{"compound": "HfTiNbN3", "space_group": "I4mm", "system": "at 3 GPa", "method": "SevenNet-0 (machine-learned potential)", "lowest optical phonon frequency at Γ (imaginary shown as negative) [cm^-1]": 86.00}
{"compound": "monoclinic Cd2BeSe3", "space_group": "Cc, No. 9", "method": "PBEsol", "conduction-band effective mass [m0]": 0.12}
{"compound": "hexagonal ZrHfGeN", "space_group": "P-6m2, No. 187", "method": "PBEsol", "single-crystal elastic constant C33 [GPa]": 275.5, "single-crystal elastic constant C44 [GPa]": 127.7, "Hill-averaged Poisson ratio": 0.294, "polycrystalline longitudinal elastic wave velocity v_l [km/s]": 5.418, "S-wave velocity of the polycrystalline material [km/s]": 2.925, "Θ_D (elastic) [K]": 392.6}
{"compound": "rhombohedral ZnSiS3", "space_group": "R-3, No. 148", "method": "HSE06", "V/N [Å3/atom]": 19.1}
{"compound": "rhombohedral GaIn3Mg2O8", "space_group": "R-3m, No. 166", "system": "(11-20) biaxial strain, ε = -2.4%", "method": "r2SCAN", "remark": "without LO-TO splitting", "highest Γ-point phonon frequency [cm^-1]": 655}
{"compound": "tetragonal InCu5P", "space_group": "P4/mmm, No. 123", "method": "PBEsol", "ρ(300 K) [uOhm cm]": 9.3}
{"compound": "trigonal Hf4S3Se2Te3", "space_group": "P3m1, No. 156", "method": "SCAN+rVV10", "E_f [eV per atom]": -1.16}
{"compound": "tetragonal Sn2YZn", "space_group": "P4/mmm, No. 123", "method": "LDA", "density of states within about 0.2 eV of the Fermi energy [states/eV per atom]": 0.440, "average v_F [10⁵ m/s]": 7.033}
{"compound": "tetragonal BaP2", "space_group": "I4_1/amd, No. 141", "method": "AM05", "V/N [Å3/atom]": 24.0}
{"compound": "CdZn3Te4", "space_group": "P-4m2", "system": "+1.6% biaxial strain in the (001) plane", "method": "r2SCAN", "strain energy per atom [meV atom⁻¹]": 2.747, "mean in-plane stress (negative in compression) [GPa]": 0.899}
{"compound": "tetragonal Al2NiMo", "space_group": "P4mm, No. 99", "method": "PET-OMat-S (machine-learned potential)", "remark": "doubtful: the cell is unstable against strain in DFT", "single-crystal elastic constant C11 [GPa]": 253.2, "single-crystal elastic constant C12 [GPa]": 72.11, "single-crystal elastic constant C13 [GPa]": 86.03, "single-crystal elastic constant C33 [GPa]": 193.5, "single-crystal elastic constant C44 [GPa]": -49.51}
{"compound": "tetragonal AuKCs3Cl3", "space_group": "P4/mmm, No. 123", "method": "MACE-MPA-0 (machine-learned potential)", "Hill shear modulus [GPa]": 6.17, "Hill Young's modulus E_H [GPa]": 16.02, "ω_max(Γ) of the simulation cell [cm^-1]": 123.6, "K4AuCl3–Cs4AuCl3 mixing energy (Pm-3m endmembers as reference) [meV atom⁻¹]": 12.75, "Hill-averaged Poisson ratio": 0.298, "polycrystalline longitudinal elastic wave velocity v_l [km/s]": 2.430}
{"compound": "monoclinic SnAg4Pt", "space_group": "C2/m, No. 12", "method": "r2SCAN", "lowest optical phonon frequency at Γ (imaginary shown as negative) [cm^-1]": 55.91}
{"compound": "orthorhombic Ga4NAs3", "space_group": "Pmm2, No. 25", "method": "r2SCAN", "density of states within about 0.2 eV of the Fermi energy [states/eV per atom]": 0.019}
{"compound": "HgZn4S5", "space_group": "I-4", "system": "+1.6% biaxial strain in the (001) plane, other dimensions held", "method": "r2SCAN+SOC", "strain energy per atom [meV atom⁻¹]": 5.115, "mean in-plane stress (negative in compression) [GPa]": 2.400}
{"compound": "rhombohedral Bi2SbS", "space_group": "R-3m, No. 166", "method": "vdW-DF2", "V/N [Å3/atom]": 32.5}
{"compound": "Ca2Pt5AuAl4", "space_group": "Cmmm", "system": "-0.75% uniaxial strain along [001]", "method": "HSE12", "V/N [Å3/atom]": 17.8}
{"compound": "monoclinic CuW7", "space_group": "C2/m, No. 12", "system": "in the W7Ag lattice", "method": "LDA", "density of states within about 0.2 eV of the Fermi energy [states/eV per atom]": 0.512}
{"compound": "rhombohedral BiZr2NaTe2", "space_group": "R-3m, No. 166", "method": "MACE-MPA-0 (machine-learned potential)", "single-crystal elastic constant C44 [GPa]": 23.41, "Hill-averaged Poisson ratio": 0.319, "polycrystalline longitudinal elastic wave velocity v_l [km/s]": 3.064, "S-wave velocity of the polycrystalline material [km/s]": 1.580, "Θ_D (elastic) [K]": 173.0}
{"compound": "cubic titanium carbide", "system": "uniaxial ε_[111] = +2%, ε_⊥ = 0", "method": "MEAM (force field)", "lowest optical phonon frequency at Γ (imaginary shown as negative) [cm^-1]": 692.4}
{"compound": "cubic Cu2Ti", "space_group": "Fd-3m, No. 227", "method": "EAM (force field)", "Θ_D (elastic) [K]": 387.8}
{"compound": "tetragonal In4GeBi2S", "space_group": "I-42m, No. 121", "method": "r2SCAN", "E_f [eV per atom]": -0.16}
{"compound": "cubic W5Cr3", "space_group": "Im-3m, No. 229", "method": "HSE06", "E_f [eV per atom]": 0.41}
{"compound": "tetragonal AlZn2PN4", "space_group": "I-4, No. 82", "method": "PBEsol", "Θ_D (elastic) [K]": 716.9}